{"compound": "monoclinic HfO2", "space_group": "P21/c", "system": "La on Hf's site next to interstitial F", "method": "HSE06", "remark": "the host may rearrange around La_Hf–F_i(0)", "metastable transition level above valence band (0/-1) [eV]": 2.31, "metastable transition level below conduction band (0/-1) [eV]": 3.38}